{"formula": "an isolated pair of neutral K and Xe atoms", "case": "lowest electronic state found, classical scattering by the repulsive part of the potential, by centre-of-mass energy", "xc": "scalar-relativistic MP2", "remark": "not checked against measurements", "momentum-transfer cross section (at 100 eV) [Å²]": 5.38, "momentum-transfer cross section (at 300 eV) [Å²]": 3.06, "momentum-transfer cross section (at 1000 eV) [Å²]": 1.48, "momentum-transfer cross section (at 3000 eV) [Å²]": 0.719}
{"formula": "Langmuir–Hinshelwood step N₂H₄* + Br* → NH₂NH* + HBr* on the (110) surface of Mo precovered with 3.6 Br per nm²", "case": "1.12 nm² cell", "xc": "r²SCAN+rVV10//rev-vdW-DF2", "remark": "the same calculation in rev-vdW-DF2 missed its lab check on clean surfaces' barriers", "activation barrier from the separately adsorbed reactants [eV]": 2.22, "reverse activation barrier from the separately adsorbed products [eV]": 0.78}
{"formula": "slab model of the tetragonal Hf₀.₅Zr₀.₅O₂ (100) surface (P42/nmc, free-standing, 8 cation layers)", "case": "indexed on a 3.6 × 3.6 × 5.2 Å cell, Hf and Zr in alternate planes, at +3% biaxial strain, bare", "xc": "LDA on r²SCAN+rVV10 geometries", "remark": "not checked against measurements; it may have no barrier to the lower form; only metastable", "surface energy (mean of both faces, relative to the equally strained crystal) [J/m²]": 1.80, "energy relative to the bulk monoclinic (P21/c) phase without strain [meV per cation]": 719.8, "magnitude of the difference between its faces' vacuum levels [eV]": 0.00}
{"formula": "bare (0001) face of ruthenium", "case": "reaction [C5H7O2]* + Ru(chd)(CO)3 → [C5H7O2]Ru(chd)(CO)2* + CO (Ru(chd)(CO)3 = tricarbonyl(1,3-cyclohexadiene)ruthenium) at a full inhibitor layer of acetylacetone (enol) (bound by Hacac → C5H7O2* + ½ H2; 2.5 per nm²), 1.57 nm² cell", "xc": "r²SCAN+rVV10", "remark": "an unconfirmed saddle", "reacting Ru-O distance at the transition state [Å]": 2.97, "reacting Ru-C distance at the transition state [Å]": 3.11}
{"formula": "amorphous InGaZnO₄ cooled from the melt at 270 K/ps", "case": "In atom (neighbours O at 2.04, 2.08, 2.09, 2.12 and 2.21 Å; nearest metal Zn at 2.92 Å; 3.35 Å from the defect) at interstitial H (charge 0; as H on metal; nearest metals Zn at 1.7 Å, Ga at 2.4 Å, Zn at 2.5 Å, Ga at 2.8 Å and In at 3.0 Å)", "xc": "LAK on r²SCAN geometries", "remark": "a learned potential made the glass; the structure isn't a minimum in HSE06; this form is never the stable one in HSE06", "net s spin on the atom (in its PAW sphere) [electrons]": -0.002, "net p spin on the atom (in its PAW sphere) [electrons]": -0.002, "net d spin on the atom (in its PAW sphere) [electrons]": 0.001}
{"formula": "amorphous indium gallium zinc oxide with an atomic ratio of In:Ga:Zn = 2:2:1", "case": "O atom (bonded to 2 In and 2 Zn; 3.04 Å from the defect) at interstitial H (charge +1; as a hydroxyl; nearest metals Zn at 2.4 Å, Zn at 2.6 Å, In at 2.7 Å, In at 2.7 Å and In at 2.8 Å)", "xc": "HSE06 on r²SCAN geometries", "remark": "such values missed their lab check; a learned potential made the glass", "quadrupole coupling C_Q of ¹⁷O [MHz]": 2.38}
{"formula": "bond scission of adsorbed CH₃NCH₂ that gives CH₃NCH* and H* on iridium (111)", "xc": "optB88-vdW//rev-vdW-DF2", "remark": "not checked against measurements", "reaction energy (each species adsorbed separately) [eV]": -0.27}
{"formula": "thermal ALD of RuAl on Al-terminated RuAl(100) from Ru(CO)5, then AlCl3, then H2", "case": "doses: 10 Pa for 2 s then 100 Pa for 10 s then 100 Pa for 10 s, with 5 s purges", "xc": "a mean-field microkinetic model on r²SCAN+rVV10//rev-vdW-DF2 (worse than guessing on published processes)", "remark": "this model missed its lab check; growth from the precursor alone may be false; the model has no sink for the precursor's carbon, so any that stays limits growth; no growth of RuAl, with solid C favoured; that may be false, as this functional puts deposition too far uphill", "net Al growth per cycle (100 °C) [atoms/nm²]": 0.00, "net Ru growth per cycle (100 °C) [atoms/nm²]": 0.00, "net Al growth per cycle (200 °C) [atoms/nm²]": 0.00, "net Ru growth per cycle (200 °C) [atoms/nm²]": 0.00}
{"formula": "interstitial H near the Si₃N₄/Al₀.₂₅Ga₀.₇₅N interfaces on both polar faces", "case": "5.0 Å into the amorphous Si3N4 from interface 1, the metal face, (0001), of Al0.25Ga0.75N against Si3N4, bonded to 1 N at charge +1, bonded to 1 Si at charge -1, Fermi level at the VBM of Al0.25Ga0.75N, against H2 molecules", "xc": "r2SCAN meta-GGA", "remark": "one site in one model; its depth differs with its charge; not checked against measurements", "formation energy (charge +1) [eV]": -2.21}
{"formula": "wurtzite AlN with Li on 4.17% of the cation sites and Ti on 8.33% of the cation sites", "case": "stress-free, one quasi-random Al42Ti4Li2N48 cell", "xc": "DFT-LDA", "remark": "the same calculation in r2SCAN+rVV10 missed its lab check", "optical permittivity perpendicular to c": 4.89, "optical permittivity along c": 5.20}
{"formula": "slab model of the tetragonal ZrO₂ (101) surface (P42/nmc, free-standing, 5 cation layers)", "case": "indexed on a 3.6 × 3.6 × 5.2 Å cell, with 2 H2O taken up on each face per 45 Å² cell", "xc": "r²SCAN+rVV10", "remark": "not checked against measurements", "change from the bulk in the spacing between cation layers 1 and 2 (counted from the surface, mean of both faces) [%]": 2.7, "change from the bulk in the spacing between cation layers 2 and 3 (counted from the surface, mean of both faces) [%]": 0.9}
{"formula": "bare Si0.5Ge0.5(100), with buckled dimers (p(2×2)) versus amorphous SiO2 with 4.1 OH per nm²", "case": "initial uptake of Ge2H6 with no inhibitor, precursor at 10 Pa", "xc": "transition-state theory on r²SCAN+rVV10 (no better than guessing on published processes)", "remark": "this method missed its lab check on sticking probabilities; first steps on ideal surfaces, not a film's selectivity; one patch of a glass that a learned potential made; the slab has a lower form; this approach missed its lab check on selectivity; uptake on bare SiGe may be too low", "log10 of the uptake rate on bare SiGe over that on SiO2 (400 °C)": 11.8}
{"formula": "gas-phase reaction Ti2I8 → 2 TiI4", "xc": "RPBE//PBE0-D3(BJ)", "remark": "not checked against measurements", "dissociation enthalpy at 298 K [kJ/mol]": -20.6}
{"formula": "gas-phase RuO(OH) fragmentation yielding RuO and OH", "xc": "B2GP-PLYP-D3(BJ)//ωB97X-D3(BJ)", "remark": "not checked against measurements; a ground state's spin is unsure", "bond dissociation energy at 0 K [eV]": 3.84}
{"formula": "gas-phase reaction Be(OEt)2 → Be(OH)(OEt) + C2H4", "xc": "ωB97M(2)//PBE0-D3(BJ)", "remark": "not checked against measurements", "activation enthalpy at 298 K (one step) [kJ/mol]": 269.0}
{"formula": "coherent Pd/TaC(100) film-substrate system, with Pd strained to the bare substrate", "xc": "GGA-PBEsol", "remark": "the same calculation in r2SCAN+rVV10 missed its lab check on wetting", "energy per atom to add monolayer 1 from the unstrained bulk metal (negative if it wets) [eV]": 0.19, "energy per atom to add monolayer 2 from the unstrained bulk metal [eV]": 0.10, "energy per atom to add monolayer 3 from the unstrained bulk metal [eV]": 0.06, "change in surface energy from the first monolayer, against the bulk metal [J/m²]": 0.31, "binding energy per atom of the first monolayer against free atoms (positive if bound) [eV]": 4.25}
{"formula": "tungsten (110) surface, bare before adsorption, with 1.2 × 10¹⁴ H atoms/cm² adsorbed", "case": "0.85 nm² cell", "xc": "r²SCAN+rVV10", "remark": "this method missed its lab check on level shifts", "work function [eV]": 4.91, "change in work function from the unmodified surface [eV]": -0.03}
{"formula": "wurtzite GaN co-doped with Mg (8.33% of cation sites) and Ge (8.33% of cation sites)", "case": "stress-free, one quasi-random Ga40Mg4Ge4N48 cell", "xc": "r²SCAN+rVV10", "density [g/cm³]": 5.844, "effective polar phonon frequency (perpendicular to c) [cm-1]": 550, "effective polar phonon frequency (along c) [cm-1]": 524}
{"formula": "hydrogen interstitial (H_i) in a-In-Ga-Zn-O with In:Ga:Zn = 2:1:1", "case": "charge +1, as a hydroxyl whose O is bonded to In at 2.18 Å, In at 2.28 Å, In at 2.38 Å, with the next O 2.0 Å from H", "xc": "r2SCAN meta-GGA", "remark": "a learned potential made the glass; this method's wavenumbers just missed their lab check", "harmonic O-H stretch wavenumber [cm-1]": 3518, "O-H bond length [Å]": 0.977, "Bader charge of H [e]": 0.59}
{"formula": "t-hafnium oxide", "case": "interstitial carbon atom (Cᵢ)", "xc": "HSE06 hybrid DFT", "distance from the C atom to its nearest neighbour, O (charge +4) [Å]": 1.37, "distance from the C atom to its nearest neighbour, O (charge +2) [Å]": 1.29, "distance from the C atom to its nearest neighbour, O (charge 0) [Å]": 1.41}
{"formula": "Si(100)-(2×1), with one H on each dimer atom", "case": "band of the bend of SiH bonded to three Si (4 modes per cell) at the reacting site before the step Si-H* + HfBr4 → Si-HfBr3* + HBr, 1.2 nm² cell", "xc": "GGA-PBEsol", "remark": "not checked against measurements", "infrared intensity (per cell, field normal to the surface) [km/mol]": 0.3}
{"formula": "amorphous Al₂O₃ with 7.2 OH/nm²", "case": "reaction O-H* + MoCl5 → O-MoCl4* + HCl at a full inhibitor layer of butyl(dimethylamino)dimethylsilane (bound by SiMe2(nBu)(NMe2) + H* → SiC6H15* + C2H7N; 2.7 per nm²), less one molecule per cell,, 1.11 nm² cell, gas at 10 Pa", "xc": "transition-state theory on r²SCAN+rVV10", "remark": "not checked against measurements; an unconfirmed saddle; one patch of a glass that a learned potential made; the reference layer relaxed to a lower form; the separated products may be too high; the slab has a lower form; with estimated vibrations", "log10 of the net rate per site in s⁻¹, ignoring competing reactions (250 °C)": -0.1, "log10 of the net rate per site in s⁻¹, ignoring competing reactions (400 °C)": -0.4, "log10 of the net rate per site in s⁻¹, ignoring competing reactions (550 °C)": -0.6}
{"formula": "diamond (carbon)", "case": "antimony at a substitutional site (Sb_C), net spin 0 μB at charge +1 and 1 μB at charge 0", "xc": "HSE06 hybrid DFT", "mass-weighted displacement ΔQ between the charge states (+1/0) [amu^½ Å]": 1.12, "largest displacement of an atom between the charge states (+1/0) [Å]": 0.09}
{"formula": "cubic gallium phosphide", "case": "interstitial phosphorus (Pᵢ), charge +1, Cs symmetry", "xc": "HSE06 at r²SCAN's lattice", "remark": "further local modes may be missing", "mean distance from P to 2 P neighbours (for the defect's P, 64-site cell, one k-point) [Å]": 2.193}